With r2SCAN+rVV10 with HSE06 band edges, we obtain for the cubic KCl(100)/Ruddlesden-Popper Ba$_2$ZrS$_4$(001) heterojunction a valence offset (film less substrate) of -2.64 eV and a conduction offset (film less substrate) of 2.59 eV.
With r2SCAN+rVV10 with HSE06 band edges, we obtain for P-6m2 GaSe(0001) on P-3m1 HfSe2(0001) a valence offset (film less substrate) of 0.402 eV and a conduction offset (film less substrate) of 1.18 eV.
With r2SCAN+rVV10 with HSE06 band edges, we obtain for the hexagonal AlN(10$\bar{1}$0)/trigonal SiO$_2$(10$\bar{1}$0) heterojunction, fit 2 a valence offset (film less substrate) of 1.92 eV and a conduction offset (film less substrate) of -0.296 eV.
Calculations on trigonal SnS$_2$(0001)/trigonal Hf$_2$N$_2$S(0001), fit 2 with r2SCAN+rVV10 yield a work of separation of 0.304 J/m², a shortest distance across of 3.16 Å and an interface dipole of -0.168 eV.
Calculations on monolayer TiS3 on Tl(0001) with r2SCAN+rVV10 with HSE06 band edges (remark: this method failed a lab check: a barrier's change between two contacts, against spectra) yield an electron barrier of 0.173 eV and a hole barrier of 0.942 eV.
Calculations on a fcc Al(100)/monoclinic ZrO$_2$(110) Schottky contact, fit 2 with r2SCAN+rVV10 with HSE06 band edges (remark: this method failed a lab check: a barrier's change between two metals on one substrate) yield an electron barrier of 0.915 eV and a hole barrier of 4.29 eV. Measurements on Al on ZrO2 find a Schottky barrier for electrons of 1.6 eV (film, internal photoemission).
Calculations on cubic LaPt$_2$(100)/zinc-blende BeTe(100), fit 2 with r2SCAN+rVV10 yield a shortest distance across of 2.17 Å and an interface dipole of -1.81 eV.
Calculations on Fm-3m Ar(110) on Cmc21 Bi2SiO5(100) with r2SCAN+rVV10 yield a work of separation of 0.101 J/m², a shortest distance across of 3.19 Å and an interface dipole of -0.141 eV.
With r2SCAN+rVV10 with HSE06 band edges, we obtain for a cubic ZrMo$_2$(110)/perovskite CaSnO$_3$(100) Schottky contact (remark: this method failed a lab check: a barrier's change between two metals on one substrate) an electron barrier of -0.152 eV and a hole barrier of 4.36 eV.
Calculations on Fd-3m YRh2(110) on Cc Cu2SnS3(010) with r2SCAN+rVV10 yield a shortest distance across of 2.30 Å and an interface dipole of -1.29 eV.
Calculations on a La$_3$Ir/a-HfO$_2$ gate stack with r2SCAN (remark: a learned potential made the glass; this method failed a lab check: effective work function on HfO₂) yield an effective work function of 3.29 eV.
Calculations on the CdSe/Cd$_{0.25}$Mg$_{0.75}$Se$_{0.8125}$Te$_{0.1875}$ interface (substrate: Zn$_{0.125}$Cd$_{0.875}$Se(001)) with HSE06 + spin-orbit coupling yield an electron barrier from the first layer into the second of 0.938 eV, a hole barrier from the first layer into the second of 0.221 eV, a calculated first layer's gap of 1.37 eV and a calculated second layer's gap of 2.53 eV.